DFT results

formula & symmetry & system & method & remark & result \\
\hline
SrTl$_{2}$ & P6$_{3}$/mmc & r2SCAN-optimized geometry & HSE06 & - & average carrier speed at the Fermi level 7.14 ×10⁵ m/s \\
polar Pca2₁ ZrO$_{2}$ containing Sc on 6.25% of cation sites together with compensating O-site vacancies on 1.56% of O sites & - & ε$_{biax}$ = -1%, (001) film, one Zr$_{30}$Sc$_{2}$O$_{63}$ SQS, monodomain, axes: 1 long, 3 along P (P = 0 in fluorite) & r2SCAN & not checked against measurements & e33 -0.91 C/m²; e31 -1.10 C/m²; e32 -1.69 C/m²; e15 -0.13 C/m²; e24 0.78 C/m² \\
H in place of O in the W(001)/Hf$_{0.5}$Zr$_{0.5}$O$_{2}$ (orthorhombic)/W(001) heterostructure & - & site coordinated to 2 Hf and 1 W, 1.9 Å from the electrode's surface plane at interface 1, 7.5×10¹³ cm⁻² & LAK & one site in one model; not checked against measurements & defect formation energy, E$_{F}$ set by the metal electrode, μ from the total energies of the H$_{2}$ and O$_{2}$ molecules 4.44 eV \\
SiMe3Cl adsorbed on W(110), with half a layer of O in threefold hollows (2×1) & - & associative (non-dissociative) adsorption at 0.88 nm⁻² & r2SCAN+rVV10 & at best metastable, as a reacted form is lower in r2SCAN+rVV10 & surface deformation energy 0.06 eV; adsorbate deformation energy 0.05 eV; interaction energy between the distorted adsorbate and distorted surface -0.76 eV; change in nonlocal dispersion energy on adsorption -0.47 eV \\
tetragonal (P42/nmc) Hf0.5Zr0.5O2 with Y on 6.25% of the cation sites and compensating vacancies on 1.56% of the O sites & - & stress-free, one quasi-random Hf15Zr15Y2O63 cell & r2SCAN+rVV10 & - & average Bader charge of Y 2.26 e; average Bader charge of Hf 2.73 e; average Bader charge of Zr 2.70 e; average Bader charge of O -1.37 e \\
gas-phase dissociative electron attachment e⁻ + SiCl(OMe)2 → Si(OMe)2 + Cl⁻ & - & - & B2GP-PLYP-D3(BJ)//ωB97X-D3(BJ) & not checked against measurements & thermochemical reaction threshold ΔE(0 K) -0.78 eV \\
amorphous InGaO_x (In/Ga = 1/1) & - & Ga atom (bonded to 6 O; 3.69 Å from the defect) at an O vacancy holding one H (charge +1; as H on metal; the missing O was bonded to 4 In; nearest metals In at 2.2 Å, In at 2.3 Å, In at 2.4 Å, In at 2.5 Å and In at 3.7 Å) & r2SCAN & such values missed their lab check; a learned potential made the glass & ⁷¹Ga QCC (C_Q) 26.2 MHz; EFG tensor asymmetry 0.61 \\
dissociation of Al(Me-amd)I* into AlI* and Me-amd* on Al/Ir-terminated IrAl(110) & - & Me-amd: N,N'-dimethylacetamidinate & harmonic transition-state theory on RPBE//rev-vdW-DF2 & DFT didn't follow the whole path & log10 of the forward rate constant in s⁻¹ at 200 °C 2.8; log10 of the forward rate constant in s⁻¹ at 300 °C 4.3; log10 of the forward rate constant in s⁻¹ at 400 °C 5.3; log10 of the site-normalized backward rate constant in s⁻¹ at unit coverages, 300 °C 12.3 \\
neutral Ru atom interacting with a neutral La atom in vacuum & - & lowest state found, φ defined by V(r) = (Z_1Z_2e²/4πε_0r)φ(r) & scalar-relativistic r2SCAN & not checked against measurements & screening function φ(0.8 Å) 0.0145; screening function φ(0.9 Å) 0.0102; screening function φ(1 Å) 0.00697 \\
reaction Ru(CH2CHCH2)2(cod)* + O* → Ru(CH2CHCH2)(CH2CCH2)(cod)* + OH* on Ru(0001) & - & cod: 1,5-cyclooctadiene & harmonic transition-state theory on r2SCAN+rVV10//rev-vdW-DF2 & the same calculation in rev-vdW-DF2 missed its lab check on barriers; a bond is so stretched that an adsorbate may be little more than its pieces & log10 of the site-normalized backward rate constant in s⁻¹ at unit coverages, 300 °C -14.6 \\
a-InGaZnO$_{4}$ model prepared by cooling at 270 K/ps & - & O atom (bonded to 3 In and 1 Ga at 1.86 to 2.23 Å), quenched, defect-free, sample ID 1 & r2SCAN & such values missed their lab check; a learned potential made the glass & ¹⁷O QCC (C_Q) 1.80 MHz; EFG tensor asymmetry 0.67 \\
Si0.5Ge0.5(100)-(2×1), with one H on each dimer atom & - & reaction Si-H* + PH3 → Si-PH2* + H2, 1.22 nm² cell & ωB97M-V//r2SCAN+rVV10 & r2SCAN+rVV10 missed its lab check on barriers; one random arrangement of the alloy & transition-state energy relative to the adsorbed state 2.58 eV; transition-state level, with the zero of energy at the separated reactants 2.28 eV \\
gas-phase dissociation TaCl4(dmae)⁻ → TaCl3(dmae) + Cl⁻ & - & dmae: 2-dimethylaminoethoxo & ωB97M-V//ωB97X-D3(BJ) & not checked against measurements & ΔE$_{diss}$(0 K) 2.28 eV \\
amorphous In-Ga-Zn oxide (In:Ga:Zn = 5:1:6) & - & 30 In atoms, defect-free, quenched sample 4 & LAK on r2SCAN geometries & such values missed their lab check, which had only other elements; a learned potential made the glass & mean absolute C_Q(¹¹⁵In) (all sites) 181 MHz; site-averaged magnitude of the ¹¹⁵In NMR quadrupolar coupling C_Q (3 sites with 4 O in the first coordination shell) 198 MHz; site-averaged magnitude of the ¹¹⁵In NMR quadrupolar coupling C_Q (12 sites with 5 O in the first coordination shell) 181 MHz; site-averaged magnitude of the ¹¹⁵In NMR quadrupolar coupling C_Q (15 sites with 6 O in the first coordination shell) 178 MHz \\
gas-phase reaction Y(iPr-fmd)3 → Y(iPr-fmd)2 + iPr-fmd & - & iPr-fmd: N,N'-diisopropylformamidinato & a collision-limit estimate on r2SCAN-D4//PBE0-D3(BJ) & not checked against measurements; the functionals disagree widely & log10 of an upper bound on the high-pressure rate constant in s⁻¹ at 200 °C -29.6; log10 of an upper bound on the high-pressure rate constant in s⁻¹ at 300 °C -20.4; log10 of an upper bound on the high-pressure rate constant in s⁻¹ at 400 °C -13.9 \\
a-HfO$_{2}$ with 6.7 F/nm² & - & aniline adsorbed, 10 Pa gas pressure, 1.19 nm² cell & transition-state theory on ωB97M-V//r2SCAN+rVV10 & not checked against measurements; includes a rearrangement of the surface; one patch of a glass that a learned potential made; the slab has a lower form & log10(θ) at adsorption-desorption equilibrium for the intact molecule, 250 °C, reactions ignored -0.1 \\
freestanding (111)-oriented cubic Fm-3m ZrO$_{2}$ thin film with a thickness of 5 cation layers & - & H$_{2}$O adsorbed on both faces, 4 per 45 Å² on each & one-shot HSE06 on r2SCAN+rVV10 orbitals and geometries & the same calculation in r2SCAN+rVV10 missed its lab check; the film left that phase as it relaxed, and what it became depends on the search; the bare film was held to its symmetry & binding energy per adsorbed H$_{2}$O relative to the pristine film (negative for favorable binding) -1.003 eV \\
one Sb atom on a free-standing trigonal-prismatic (1H) TaS$_{2}$ monolayer missing one S atom from its upper face & - & - & rev-vdW-DF2 & the same calculation in r2SCAN+rVV10 missed its lab check & E$_{b}$ at the lowest-energy site, relative to the free atom (positive = bound) 2.88 eV; transition-state energy relative to the isolated atom, for passage through the sheet 1.10 eV; energy relative to bulk Sb at its deepest site 0.04 eV; energy at the through-sheet saddle point with respect to bulk antimony 4.03 eV; most favourable site energy, adatom on the perfect sheet taken as zero -0.42 eV; energy of the penetration transition state referenced to the adatom on the pristine sheet 3.56 eV \\
diamond-cubic Ge & - & substitutional Ni impurity, net magnetization 2 μB (q = 0), 1 μB (q = -1) & DD-r2SCAN & the spin is unsure; such values missed their lab check & effective vibrational energy ħΩ of the charge 0 state along the 0/-1 configuration coordinate 9 meV; E(q = -1, R$_{eq}$ of q = 0) − E(q = -1, R$_{eq}$ of q = -1) 0.07 eV; dimensionless Huang–Rhys coupling constant S for the defect relaxing in charge state -1 from its charge 0 geometry 6.2; effective vibrational energy ħΩ of the charge -1 state along the 0/-1 configuration coordinate 11 meV \\
indium- and molybdenum-doped TiO$_{2}$ anatase (2 In and 1 Mo in place of titanium in 8 formula units) & - & most favorable arrangement found, P1 symmetry, no external stress, a ≤ b in the ideal anatase frame & LDA & the same calculation in r2SCAN+rVV10 missed its lab check; the cell is polar, so this may be a frozen ferroelectric's response & soft-mode frequency along the a axis 41 cm-1; soft-mode wavenumber along b 43 cm-1; soft-mode frequency along the c axis 300 cm-1; fractional soft-mode contribution to ε$_{ion}$ along a 0.11; fractional soft-mode contribution to ε$_{ion}$ along b 0.24; soft-mode fraction of the ionic dielectric constant along c 0.11 \\
scission of surface-bound CH$_{3}$NC(CH$_{3}$)(O)NCH$_{3}$ into surface-bound CH$_{3}$NC(CH$_{3}$)O and CH$_{3}$N on Ni(111) & - & - & harmonic transition-state theory on optB88-vdW//rev-vdW-DF2 & the same calculation in rev-vdW-DF2 missed its lab check on barriers & log10 of the forward rate constant in s⁻¹ at 200 °C 11.1; log10 of the forward rate constant in s⁻¹ at 300 °C 11.6; log10 of the forward rate constant in s⁻¹ at 400 °C 11.9; log10 of the site-normalized backward rate constant in s⁻¹ at unit coverages, 300 °C -6.3 \\
wurtzite GaN alloyed with Gd at 16.7% of the cation sites & - & (0001) film, 0% biaxial strain, one Ga$_{40}$Gd$_{8}$N$_{48}$ SQS, single-domain & r2SCAN+rVV10 & - & clamped-ion piezoelectric coefficient e33 -0.89 C/m²; ionic contribution to the piezoelectric coefficient e33 2.10 C/m²; clamped-ion elastic stiffness constant c33 388 GPa \\
amorphous multicomponent oxide with In, Ga and Zn cations in a mole ratio of 2:1:1 & - & Ga atom (bonded to 4 O; 3.37 Å from the defect) at an O vacancy (charge 0; the missing O was bonded to 2 Ga and 1 Zn; nearest metals Zn at 1.5 Å, Ga at 1.6 Å, Ga at 2.3 Å, Ga at 2.5 Å and Ga at 3.4 Å) & r2SCAN & not checked against measurements; a learned potential made the glass; with the core hole its sign may differ & Ga 1s binding energy shift without final-state effects, relative to the Ga average in the defect-free film -0.12 eV; defect-induced initial-state shift in the Ga 1s binding energy of the same atom 0.01 eV \\
P21/c-phase ZrO$_{2}$ doped with molybdenum (12.5% of cation sites), charge-balanced by cation vacancies (6.25% of cation sites) & - & fully relaxed, single Zr$_{26}$Mo$_{4}$O$_{64}$ SQS & r2SCAN+rVV10 & not checked against measurements & Hill average of the bulk modulus, K$_{H}$ 139 GPa; shear modulus (Voigt–Reuss–Hill average) 74 GPa \\